Simulation summary

transition-state theory on CCSD(T)//PBE0-D3(BJ) gives the gas-phase reaction GaH2(iPr) → GaH3 + propene (remark: not checked against measurements) a log10 of the high-pressure-limit rate constant in s⁻¹ at 200 °C of -2.2, a log10 of the high-pressure-limit rate constant in s⁻¹ at 300 °C of 0.4 and a log10 of the high-pressure-limit rate constant in s⁻¹ at 400 °C of 2.3.

transition-state theory on CCSD(T)//PBE0-D3(BJ) predicts that the gas-phase reaction B(iPr)3 → BH(iPr)2 + propene (remark: not checked against measurements) has a log10 of the high-pressure-limit rate constant in s⁻¹ at 200 °C of -2.1, a log10 of the high-pressure-limit rate constant in s⁻¹ at 300 °C of 0.5 and a log10 of the high-pressure-limit rate constant in s⁻¹ at 400 °C of 2.4.

transition-state theory on CCSD(T)//PBE0-D3(BJ) predicts that the gas-phase reaction GaCl2(NiPr2) → GaHCl2 + iPrN=CMe2 (remark: not checked against measurements) has a log10 of the high-pressure-limit rate constant in s⁻¹ at 200 °C of -3.6, a log10 of the high-pressure-limit rate constant in s⁻¹ at 300 °C of -0.6 and a log10 of the high-pressure-limit rate constant in s⁻¹ at 400 °C of 1.5.

transition-state theory on r2SCAN-D4//PBE0-D3(BJ) predicts that the gas-phase reaction Hf(NEt2)4 → HfH(NEt2)3 + EtN=CHMe (remark: not checked against measurements; the saddle lies below the separated products) has a log10 of the high-pressure-limit rate constant in s⁻¹ at 200 °C of -5.1, a log10 of the high-pressure-limit rate constant in s⁻¹ at 300 °C of -1.9 and a log10 of the high-pressure-limit rate constant in s⁻¹ at 400 °C of 0.3.

transition-state theory on ωB97M-V//PBE0-D3(BJ) gives the gas-phase reaction AlH2Cl → AlH + HCl (remark: not checked against measurements) a log10 of the high-pressure-limit rate constant in s⁻¹ at 200 °C of -19.5, a log10 of the high-pressure-limit rate constant in s⁻¹ at 300 °C of -13.6 and a log10 of the high-pressure-limit rate constant in s⁻¹ at 400 °C of -9.5.

transition-state theory on ωB97M-V//PBE0-D3(BJ) gives the gas-phase reaction Zn(OiPr)2 → ZnH(OiPr) + Me2CO (remark: not checked against measurements) a log10 of the high-pressure-limit rate constant in s⁻¹ at 200 °C of -2.2, a log10 of the high-pressure-limit rate constant in s⁻¹ at 300 °C of 0.4 and a log10 of the high-pressure-limit rate constant in s⁻¹ at 400 °C of 2.3.

transition-state theory on r2SCAN-D4//PBE0-D3(BJ) gives the gas-phase reaction PH2I → PH + HI (remark: not checked against measurements; the products need a change of spin) a log10 of the high-pressure-limit rate constant in s⁻¹ at 200 °C of -13.3, a log10 of the high-pressure-limit rate constant in s⁻¹ at 300 °C of -8.3 and a log10 of the high-pressure-limit rate constant in s⁻¹ at 400 °C of -4.7.

transition-state theory on CCSD(T)//PBE0-D3(BJ) predicts that the gas-phase reaction B(OtBu)3 → B(OH)(OtBu)2 + Me2C=CH2 (remark: not checked against measurements) has a log10 of the high-pressure-limit rate constant in s⁻¹ at 200 °C of -13.0, a log10 of the high-pressure-limit rate constant in s⁻¹ at 300 °C of -8.1 and a log10 of the high-pressure-limit rate constant in s⁻¹ at 400 °C of -4.7.

transition-state theory on CCSD(T)//PBE0-D3(BJ) predicts that the gas-phase reaction SiH3Cl → SiHCl + H2 (remark: not checked against measurements) has a log10 of the high-pressure-limit rate constant in s⁻¹ at 200 °C of -15.4, a log10 of the high-pressure-limit rate constant in s⁻¹ at 300 °C of -10.2 and a log10 of the high-pressure-limit rate constant in s⁻¹ at 400 °C of -6.6.

transition-state theory on ωB97M-V//PBE0-D3(BJ) predicts that the gas-phase reaction Si(NMe2)3(OEt) → SiH(NMe2)3 + MeCHO (remark: not checked against measurements) has a log10 of the high-pressure-limit rate constant in s⁻¹ at 200 °C of -20.5, a log10 of the high-pressure-limit rate constant in s⁻¹ at 300 °C of -14.6 and a log10 of the high-pressure-limit rate constant in s⁻¹ at 400 °C of -10.5.

transition-state theory on ωB97M(2)//PBE0-D3(BJ) predicts that the gas-phase reaction MoEt4 → MoHEt3 + C2H4 (remark: not checked against measurements; the saddle lies below the separated products) has a log10 of the high-pressure-limit rate constant in s⁻¹ at 200 °C of -2.5, a log10 of the high-pressure-limit rate constant in s⁻¹ at 300 °C of 0.1 and a log10 of the high-pressure-limit rate constant in s⁻¹ at 400 °C of 1.9.

transition-state theory on PBE0-D3(BJ) predicts that the gas-phase reaction Zn(tBu)2 → ZnH(tBu) + Me2C=CH2 (remark: not checked against measurements) has a log10 of the high-pressure-limit rate constant in s⁻¹ at 200 °C of -6.5, a log10 of the high-pressure-limit rate constant in s⁻¹ at 300 °C of -3.0 and a log10 of the high-pressure-limit rate constant in s⁻¹ at 400 °C of -0.4.

transition-state theory on PBE0-D3(BJ) gives the gas-phase reaction GeH3Me → GeH2 + CH4 (remark: not checked against measurements) a log10 of the high-pressure-limit rate constant in s⁻¹ at 200 °C of -13.1, a log10 of the high-pressure-limit rate constant in s⁻¹ at 300 °C of -8.4 and a log10 of the high-pressure-limit rate constant in s⁻¹ at 400 °C of -5.0.

transition-state theory on r2SCAN-D4//ωB97M-V gives the gas-phase reaction Zr(OiPr)4 → ZrH(OiPr)3 + Me2CO (remark: not checked against measurements; the saddle lies below the separated products) a log10 of the high-pressure-limit rate constant in s⁻¹ at 200 °C of -7.5, a log10 of the high-pressure-limit rate constant in s⁻¹ at 300 °C of -4.0 and a log10 of the high-pressure-limit rate constant in s⁻¹ at 400 °C of -1.5.

transition-state theory on r2SCAN-D4//PBE0-D3(BJ) gives the gas-phase reaction SnH3Ph → SnH2 + C6H6 (remark: not checked against measurements) a log10 of the high-pressure-limit rate constant in s⁻¹ at 200 °C of -8.5, a log10 of the high-pressure-limit rate constant in s⁻¹ at 300 °C of -4.8 and a log10 of the high-pressure-limit rate constant in s⁻¹ at 400 °C of -2.1.

transition-state theory on PBE0-D3(BJ) predicts that the gas-phase reaction InMe2(NEt2) → InHMe2 + EtN=CHMe (remark: not checked against measurements) has a log10 of the high-pressure-limit rate constant in s⁻¹ at 200 °C of -0.8, a log10 of the high-pressure-limit rate constant in s⁻¹ at 300 °C of 1.7 and a log10 of the high-pressure-limit rate constant in s⁻¹ at 400 °C of 3.5.

transition-state theory on ωB97M-V//PBE0-D3(BJ) predicts that the gas-phase reaction As(NMe2)3 → AsH(NMe2)2 + MeN=CH2 (remark: not checked against measurements) has a log10 of the high-pressure-limit rate constant in s⁻¹ at 200 °C of -22.7, a log10 of the high-pressure-limit rate constant in s⁻¹ at 300 °C of -16.3 and a log10 of the high-pressure-limit rate constant in s⁻¹ at 400 °C of -11.8.

transition-state theory on ωB97M(2)//PBE0-D3(BJ) gives the gas-phase reaction Ti(OiPr)4 → Ti(OH)(OiPr)3 + propene (remark: not checked against measurements) a log10 of the high-pressure-limit rate constant in s⁻¹ at 200 °C of -13.1, a log10 of the high-pressure-limit rate constant in s⁻¹ at 300 °C of -8.3 and a log10 of the high-pressure-limit rate constant in s⁻¹ at 400 °C of -5.0.

transition-state theory on r2SCAN-D4//PBE0-D3(BJ) gives the gas-phase reaction ZnMe(OEt) → ZnMe(OH) + C2H4 (remark: not checked against measurements) a log10 of the high-pressure-limit rate constant in s⁻¹ at 200 °C of -13.3, a log10 of the high-pressure-limit rate constant in s⁻¹ at 300 °C of -8.6 and a log10 of the high-pressure-limit rate constant in s⁻¹ at 400 °C of -5.3.

transition-state theory on ωB97M-V//PBE0-D3(BJ) gives the gas-phase reaction Si(iBu)Cl3 → SiHCl3 + Me2C=CH2 (remark: not checked against measurements) a log10 of the high-pressure-limit rate constant in s⁻¹ at 200 °C of -19.0, a log10 of the high-pressure-limit rate constant in s⁻¹ at 300 °C of -13.4 and a log10 of the high-pressure-limit rate constant in s⁻¹ at 400 °C of -9.5.

transition-state theory on r2SCAN-D4//PBE0-D3(BJ) predicts that the gas-phase reaction S(NEtMe)2 → S(NHMe)(NEtMe) + C2H4 (remark: not checked against measurements) has a log10 of the high-pressure-limit rate constant in s⁻¹ at 200 °C of -16.2, a log10 of the high-pressure-limit rate constant in s⁻¹ at 300 °C of -11.1 and a log10 of the high-pressure-limit rate constant in s⁻¹ at 400 °C of -7.4.

transition-state theory on ωB97M-V//PBE0-D3(BJ) predicts that the gas-phase reaction ZnCl(NEt2) → ZnCl(NHEt) + C2H4 (remark: not checked against measurements) has a log10 of the high-pressure-limit rate constant in s⁻¹ at 200 °C of -17.5, a log10 of the high-pressure-limit rate constant in s⁻¹ at 300 °C of -12.0 and a log10 of the high-pressure-limit rate constant in s⁻¹ at 400 °C of -8.2.

transition-state theory on CCSD(T)//PBE0-D3(BJ) gives the gas-phase reaction RhHI2 → RhI + HI (remark: not checked against measurements; the saddle lies below the separated products; a ground state's spin is unsure; spin-orbit coupling is treated only roughly; the products need a change of spin) a log10 of the high-pressure-limit rate constant in s⁻¹ at 200 °C of -3.0, a log10 of the high-pressure-limit rate constant in s⁻¹ at 300 °C of 0.2 and a log10 of the high-pressure-limit rate constant in s⁻¹ at 400 °C of 2.3.

transition-state theory on ωB97M-V//PBE0-D3(BJ) gives the gas-phase reaction GaCl2(NHtBu) → GaCl2(NH2) + Me2C=CH2 (remark: not checked against measurements) a log10 of the high-pressure-limit rate constant in s⁻¹ at 200 °C of -18.9, a log10 of the high-pressure-limit rate constant in s⁻¹ at 300 °C of -13.2 and a log10 of the high-pressure-limit rate constant in s⁻¹ at 400 °C of -9.2.

transition-state theory on CCSD(T)//PBE0-D3(BJ) gives the gas-phase reaction Ti(OMe)3(OEt) → TiH(OMe)3 + MeCHO (remark: not checked against measurements; the saddle lies below the separated products) a log10 of the high-pressure-limit rate constant in s⁻¹ at 200 °C of -10.1, a log10 of the high-pressure-limit rate constant in s⁻¹ at 300 °C of -6.0 and a log10 of the high-pressure-limit rate constant in s⁻¹ at 400 °C of -3.0.

transition-state theory on CCSD(T)//PBE0-D3(BJ) gives the gas-phase reaction TeH(tBu) → Te + isobutane (remark: not checked against measurements; the products need a change of spin) a log10 of the high-pressure-limit rate constant in s⁻¹ at 200 °C of -4.7, a log10 of the high-pressure-limit rate constant in s⁻¹ at 300 °C of -1.6 and a log10 of the high-pressure-limit rate constant in s⁻¹ at 400 °C of 0.6.

transition-state theory on ωB97M-V//PBE0-D3(BJ) gives the gas-phase reaction GaH2(iBu) → GaH + isobutane (remark: not checked against measurements) a log10 of the high-pressure-limit rate constant in s⁻¹ at 200 °C of -16.5, a log10 of the high-pressure-limit rate constant in s⁻¹ at 300 °C of -11.2 and a log10 of the high-pressure-limit rate constant in s⁻¹ at 400 °C of -7.5.

transition-state theory on ωB97M-V//PBE0-D3(BJ) gives the gas-phase reaction Si(NMe2)3(NiPr2) → Si(NHiPr)(NMe2)3 + propene (remark: not checked against measurements) a log10 of the high-pressure-limit rate constant in s⁻¹ at 200 °C of -19.3, a log10 of the high-pressure-limit rate constant in s⁻¹ at 300 °C of -13.6 and a log10 of the high-pressure-limit rate constant in s⁻¹ at 400 °C of -9.6.

transition-state theory on CCSD(T)//PBE0-D3(BJ) predicts that the gas-phase reaction Si(iPr)Cl3 → SiHCl3 + propene (remark: not checked against measurements) has a log10 of the high-pressure-limit rate constant in s⁻¹ at 200 °C of -25.7, a log10 of the high-pressure-limit rate constant in s⁻¹ at 300 °C of -18.9 and a log10 of the high-pressure-limit rate constant in s⁻¹ at 400 °C of -14.2.

transition-state theory on r2SCAN-D4//PBE0-D3(BJ) gives the gas-phase reaction P(NHMe)3 → PH(NHMe)2 + HN=CH2 (remark: not checked against measurements) a log10 of the high-pressure-limit rate constant in s⁻¹ at 200 °C of -14.7, a log10 of the high-pressure-limit rate constant in s⁻¹ at 300 °C of -9.8 and a log10 of the high-pressure-limit rate constant in s⁻¹ at 400 °C of -6.4.

transition-state theory on CCSD(T)//PBE0-D3(BJ) gives the gas-phase reaction SnMe3(nPr) → SnHMe3 + propene (remark: not checked against measurements) a log10 of the high-pressure-limit rate constant in s⁻¹ at 200 °C of -22.0, a log10 of the high-pressure-limit rate constant in s⁻¹ at 300 °C of -15.8 and a log10 of the high-pressure-limit rate constant in s⁻¹ at 400 °C of -11.4.

transition-state theory on ωB97M-V//PBE0-D3(BJ) gives the gas-phase reaction Ag(NEt2) → Ag(NHEt) + C2H4 (remark: not checked against measurements; the program warned about an electronic state) a log10 of the high-pressure-limit rate constant in s⁻¹ at 200 °C of -11.6, a log10 of the high-pressure-limit rate constant in s⁻¹ at 300 °C of -7.2 and a log10 of the high-pressure-limit rate constant in s⁻¹ at 400 °C of -4.1.